Calculated properties

We ran r2SCAN on Be2Y2SiO7 (P-421m, No. 113) and found that its C11 is 321 GPa, its C12 is 124 GPa, its C13 is 93.3 GPa, its C33 is 298 GPa, its C44 is 83.1 GPa and its C66 is 114 GPa.